First-principles data

Task: estimate the rev-vdW-DF2 result for the band of the Ru-N stretch of NH2 bonded to N and Ru (mixed with the skeletal bend at NH bonded to N and Ru; one mode per cell) at the reacting site after the step O-Ru(EtCp)* + N2H4 → O-Ru(NHNH2)* + EtCpH (earlier: Ru(EtCp)(dmpd) binds at O-H and loses dmpd as Hdmpd; dmpd = 2,4-dimethylpentadienyl) on α-cristobalite SiO2(101) with a single-silanol density of 4.9 nm⁻² (lateral cell size 1.6 nm²) (remark: not checked against measurements; the product may have lower forms; less sure, as it couples to atoms that were held).
Answer: surface-normal component of the infrared intensity per cell 2.4 km/mol